First-principles data

r2SCAN+rVV10 gives the reaction MoCl5 → MoCl4* + Cl* at a full inhibitor layer of benzoic acid (bound by PhCOOH → C7H5O2* + ½ H2; 5.6 per nm²), less one molecule per cell, on bare TiN(100) (1.78 nm² cell) a q<sub>Bader</sub> of the reacting Ti atom at the transition state of 1.98 e, a q<sub>Bader</sub> of the reacting Mo atom at the transition state of 1.64 e and a q<sub>Bader</sub> of the reacting Cl atom at the transition state of -0.65 e.
transition-state theory on optB88-vdW//r2SCAN+rVV10 predicts that the reaction Mo(NtBu)2(NMe2)* + H2 → MoH(NtBu)(NHtBu)(NMe2)* on a-HfO<sub>2</sub> (6.7 OH/nm²) after the reaction O-H* + Mo(NtBu)2(NMe2)2 → O-Mo(NtBu)2(NMe2)* + HNMe2 (2.39 nm² cell, gas at 10 Pa) (remark: not checked against measurements; one patch of a glass that a learned potential made; other bonds change too; the product can fall back, so it assumes a further step that takes 1 s; the reference surface relaxed to a lower form; with estimated vibrations) has a log10(r<sub>net</sub> / s⁻¹) per site at 150 °C, competing reactions neglected of -13.8, a log10(r<sub>net</sub> / s⁻¹) per site at 250 °C, competing reactions neglected of -13.0, a log10(r<sub>net</sub> / s⁻¹) per site at 350 °C, competing reactions neglected of -12.8 and a log10(r<sub>net</sub> / s⁻¹) per site at 450 °C, competing reactions neglected of -12.6.